GGA-PBEsol gives CaMg2Pb in P4/mmm, No. 123 a density of states within about 0.2 eV of the Fermi level of 0.550 states/eV per atom and a mean Fermi velocity of 6.551 10⁵ m/s.

rev-vdW-DF2 gives Ge2InSbTe5 in P3m1, No. 156 a density of states within about 0.2 eV of the Fermi level of 0.335 states/eV per atom.

revTPSS predicts that W3Ru in P2/m, No. 10 has a density of states within about 0.2 eV of the Fermi level of 0.844 states/eV per atom and a mean Fermi velocity of 4.525 10⁵ m/s.

revPBE gives fluorite-type SnO2 in Fm-3m (remark: doubtful) a density of states within about 0.2 eV of the Fermi level of 0.013 states/eV per atom.

GGA-PBE gives TaNbS5 in Pm, No. 6 a density of states within about 0.2 eV of the Fermi level of 0.573 states/eV per atom.

optB88-vdW predicts that MgY2NiAg in Cmmm, No. 65 ((100) biaxial strain, ε = +4.5%) has a density of states within about 0.2 eV of the Fermi level of 0.828 states/eV per atom.

PBE+D3 gives Au3AgIn in P3m1, No. 156 ((0001) biaxial strain, ε = +2%) a density of states within about 0.2 eV of the Fermi level of 0.324 states/eV per atom, an energy relative to the unstrained cell of 6.072 meV/atom and a mean in-plane stress, positive in tension of 2.534 GPa.

vdW-DF-cx gives L12 ScAl3 in Pm-3m a density of states within about 0.2 eV of the Fermi level of 0.320 states/eV per atom, a mean Fermi velocity of 7.429 10⁵ m/s, a shear modulus (Hill average) of 71.02 GPa, a Young's modulus (Hill average) of 167.9 GPa, an elastic constant C11 of 179.0 GPa and an elastic constant C12 of 42.70 GPa. In the lab, it shows a shear modulus of 68 GPa (L1_2, 298 K) and a Young's modulus of 166 GPa (L1_2, 298 K).

GGA-PBEsol gives TaTiCo6 in P-6m2, No. 187 a density of states within about 0.2 eV of the Fermi level of 1.171 states/eV per atom.

TPSS predicts that VTaC2 in R-3m (+2.25% uniaxial strain along [0001]) has a density of states within about 0.2 eV of the Fermi level of 0.415 states/eV per atom, a mean Fermi velocity of 4.899 10⁵ m/s, an energy relative to the unstrained cell of 7.176 meV/atom and a uniaxial stress, positive in tension of 10.51 GPa.

WC gives Ni4AgCuSn2 in P4/mmm, No. 123 ((100) biaxial strain, ε = -3%) a density of states within about 0.2 eV of the Fermi level of 0.564 states/eV per atom.

DFT-LDA predicts that Pt2CoNiSi4 in Pm, No. 6 (under 12 GPa pressure) has a density of states within about 0.2 eV of the Fermi level of 0.244 states/eV per atom.

WC predicts that VHfCN in R3m (-0.5% biaxial strain in the (0001) plane) has a density of states within about 0.2 eV of the Fermi level of 0.426 states/eV per atom, a mean Fermi velocity of 4.176 10⁵ m/s, an energy relative to the unstrained cell of 0.752 meV/atom and a mean in-plane stress, positive in tension of -2.890 GPa.

r²SCAN predicts that ordered WGe0.5Si1.5 in Amm2, No. 38 ((100) biaxial strain, ε = +1.5%) has a density of states within about 0.2 eV of the Fermi level of 0.096 states/eV per atom.

GGA-PBEsol predicts that CeB3C3 in R3m, No. 160 (remark: doubtful) has a density of states within about 0.2 eV of the Fermi level of 0.531 states/eV per atom and a spin polarisation near the Fermi level of 19.51 %.

GGA-PBEsol gives Sb3GaAs4 in P3m1, No. 156 (under 1 GPa pressure) a density of states within about 0.2 eV of the Fermi level of 0.329 states/eV per atom.